Calculated properties

At the DFT-PBE level, intermetallic WAg [Pm-3m] shows a formation energy of 1.2 eV per atom.

At the HSE06@PBE level, the silver aluminum sulfide AgAl5S8 [F-43m] shows a computed smallest direct gap of 2.439 eV.

At the DFT-PBE level, BaHgOSe [Pm] shows a formation energy of -1.3 eV per atom.

At the DFT-PBEsol level, the scandium gallium nitride Sc2GaN3 [P-3m1] (-1.2% biaxial strain in the (0001) plane) shows an energy relative to the unstrained cell of 4.932 meV/atom and a mean in-plane stress, positive in tension of -6.384 GPa.